Calculations on Hf2ZrSnS8 in P2/m with HSE06+D3(BJ) (remark: doubtful: it includes the strain energy of another functional's geometry) yield an energy relative to the P2 order of -0.706 meV/atom.